Calculated properties

- tetragonal Sc$_2$TaVO$_8$ [No. 82], -1.5% equibiaxial strain in (001): r²SCAN unit cell dimension a 4.861 Å, cell length c 10.66 Å, density ρ 5.932 g/cm³, mean NN distance 1.857 Å, shortest O–neighbor distance in the first coordination shell 1.723 Å, maximum distance from O to its first-shell neighbors 2.222 Å
- Pt3Se4Te2, sheet, +1% biaxial strain in its plane: PBE (remark: doubtful) WF 4.75 eV
- tetragonal MgCuAsBr [No. 123]: LDA formation energy -0.37 eV per atom
- Nb3AsP2 [Fdd2]: PET-OMat-S (machine-learned potential) V/N 16.7 Å³/atom
- tetragonal CsCaMn$_4$As$_4$ [No. 123]: PBE formation energy -0.47 eV per atom
- rhombohedral niobium diselenide [No. 166], fixed NbS$_2$ cell: rVV10 density of states within about 0.2 eV of the Fermi energy 0.563 states/eV per atom, mean magnitude of the group velocity on the Fermi surface 5.209 10⁵ m/s
- monoclinic HfTa$_3$C$_4$ [No. 12], +1% equibiaxial strain in (100): PBE density of states within about 0.2 eV of the Fermi energy 0.295 states/eV per atom
- In2AlSb3 [I-4m2], -0.5% biaxial strain in the (001) plane: PET-OMat-S (machine-learned potential) (remark: without LO-TO splitting) top zone-centre optical mode 296 cm⁻¹